RbKN4 in C2/m / r²SCAN+SOC / density of states within about 0.2 eV of the Fermi energy: 0.579 states/eV per atom